Computed values

crystal	system	functional	remark	result
a-SiO2 surface at a coverage of 4.1 OH/nm²	band of the bend of OH bonded to Si (mixed with the Si-O stretch of OH bonded to Si; the lower in wavenumber of 2 such; 2 modes per cell) at the reacting site after the step O-H* + (O)2Hf(C5H5)(NMe2)* → (O)3Hf(C5H5)* + HNMe2 (earlier: HfCp(NMe2)3 binds at O-H and loses NMe2 as HNMe2, then the grafted group loses NMe2 as HNMe2 to another O-H), cell covering 1.5 square nanometres	DFT-PBEsol	not checked against measurements; one small patch, and a learned potential made the glass; the product may have lower forms; rough, from few k-points	IIR per cell (in-plane, x + y) 530 km/mol
β-Si3N4(0001) with 6.0 NH2 and 6.0 NH per nm²	band of the Si-N stretch of NH2 bonded to Si (mixed with the motion of the slab's own bonds; rock of NH2 bonded to Si; 8 modes per cell) at the reacting site after the step N-H* + MoCl5 → N-MoCl4* + HCl, 1.5 nm² cell	rev-vdW-DF2	not checked against measurements; other bonds also changed, which the equation doesn't show; the product may have lower forms	IR band intensity per simulation cell (electric field along the surface normal) 67 km/mol